* Ta₄FeCo [I422, tetragonal], sheared by +3% between the [110] and [001] axes: r²SCAN lowest q = 0 optical phonon frequency ν_opt (minus sign if imaginary) 86.58 1/cm
* α-lead dioxide, +0.5% strain applied along the [100] axis: PET-OMAD-S+D3(BJ) (machine-learned potential) lowest q = 0 optical phonon frequency ν_opt (minus sign if imaginary) 68.21 1/cm
* Zr₂S [P6₃/mmc, hexagonal]: LDA lowest q = 0 optical phonon frequency ν_opt (minus sign if imaginary) 77.23 1/cm
* In₃Al₂As₃Bi₂ [R3m, rhombohedral]: r²SCAN lowest q = 0 optical phonon frequency ν_opt (minus sign if imaginary) 21.72 1/cm
* K₂CdGeSe₄ [I4̄, tetragonal]: LDA lowest q = 0 optical phonon frequency ν_opt (minus sign if imaginary) 34.84 1/cm
* FrCs₄HBr₄ [I4/m, tetragonal], +3% strain applied along the [100] axis: PET-MAD-S 1.6 (machine-learned potential) lowest q = 0 optical phonon frequency ν_opt (minus sign if imaginary) -29.30 1/cm
* Mo₃Co₃Al₂ [R32, rhombohedral]: PET-OMat-S (machine-learned potential) lowest q = 0 optical phonon frequency ν_opt (minus sign if imaginary) 57.72 1/cm
* In₄Al₂NSb₅ [Pm, monoclinic]: PBEsol lowest q = 0 optical phonon frequency ν_opt (minus sign if imaginary) 27.60 1/cm
* Mg2SnS3O [Cm], +5.4% shear strain between [001] and [010]: PBEsol lowest q = 0 optical phonon frequency ν_opt (minus sign if imaginary) 73.56 1/cm
* YTi2Rh3 [P4/mmm], on the lattice of YHf2Rh3: PBEsol lowest q = 0 optical phonon frequency ν_opt (minus sign if imaginary) 52.20 1/cm
* Ba3As2Bi [P-62m]: PET-OMAD-S+D3(BJ) (machine-learned potential) lowest q = 0 optical phonon frequency ν_opt (minus sign if imaginary) 38.73 1/cm, Tr(κL)/3 at 300 K 0.975 W/(m K), lattice thermal conductivity κ⊥ (normal to c) at 300 K 1.011 W/(m K), lattice contribution to the c-axis thermal conductivity at 300 K 0.904 W/(m K), mean κ_lat of the monoisotopic crystal at T = 300 K 0.976 W/(m K)
* YNiHgSn₂ [I4̄m2, tetragonal]: r²SCAN lowest q = 0 optical phonon frequency ν_opt (minus sign if imaginary) -47.59 1/cm
* Ca2MoCuN2 [Pmmm]: PET-OMat-S (machine-learned potential) lowest q = 0 optical phonon frequency ν_opt (minus sign if imaginary) -68.36 1/cm
* Si₂CSn [Fmm2, orthorhombic], +3% biaxial (010) strain at constant perpendicular cell length: PET-OMAD-S (machine-learned potential) lowest q = 0 optical phonon frequency ν_opt (minus sign if imaginary) 144.0 1/cm
* Ba₂SF₂ [P3̄m1, trigonal]: PET-MAD-S 1.6+D3(BJ) (machine-learned potential) lowest q = 0 optical phonon frequency ν_opt (minus sign if imaginary) 76.96 1/cm, Tr(κL)/3 at 300 K 7.137 W/(m K), lattice thermal conductivity κ⊥ (normal to c) at 300 K 7.234 W/(m K), lattice contribution to the c-axis thermal conductivity at 300 K 6.942 W/(m K), mean κ_lat of the monoisotopic crystal at T = 300 K 7.163 W/(m K)
* B₃AlP₃As [Amm2, orthorhombic], at 4.5 GPa: PBEsol lowest q = 0 optical phonon frequency ν_opt (minus sign if imaginary) 28.31 1/cm
* ferroelectric lithium niobate [R3c, rhombohedral], +1% biaxial (112̄0) strain at constant perpendicular cell length: PET-OMat-S (machine-learned potential) lowest q = 0 optical phonon frequency ν_opt (minus sign if imaginary) 138.8 1/cm
* ordered GaP₀.₅Sb₀.₅ [R3m, rhombohedral], +2.4% biaxial (0001) strain at constant perpendicular cell length: PBEsol lowest q = 0 optical phonon frequency ν_opt (minus sign if imaginary) 39.72 1/cm
* Nb2W3Ta4 [P-3m1], on the lattice of Nb2W3Mo4: r²SCAN lowest q = 0 optical phonon frequency ν_opt (minus sign if imaginary) 98.99 1/cm
* ZrAgGa₂ [P4/mmm, tetragonal], at 4.5 GPa: PET-OMAD-S (machine-learned potential) lowest q = 0 optical phonon frequency ν_opt (minus sign if imaginary) 91.22 1/cm
* GdTeF [P4/nmm]: SevenNet-l3i5+D3(BJ) (machine-learned potential) lowest q = 0 optical phonon frequency ν_opt (minus sign if imaginary) 59.43 1/cm
* Ta₃Nb₂W [Cmmm, orthorhombic]: PBEsol lowest q = 0 optical phonon frequency ν_opt (minus sign if imaginary) 106.1 1/cm
* In₂Ga₅P₇ [I4̄m2, tetragonal]: r²SCAN lowest q = 0 optical phonon frequency ν_opt (minus sign if imaginary) 53.21 1/cm, Tr(κL)/3 at 300 K 40.83 W/(m K), lattice thermal conductivity κ⊥ (normal to c) at 300 K 49.45 W/(m K), mean κ_lat of the monoisotopic crystal at T = 300 K 42.58 W/(m K)
* Na₂CdSnTe₄ [I4̄, tetragonal]: r²SCAN lowest q = 0 optical phonon frequency ν_opt (minus sign if imaginary) 29.04 1/cm, mean high-frequency relative permittivity 5.751, orientationally averaged refractive index in the long-wavelength limit 2.398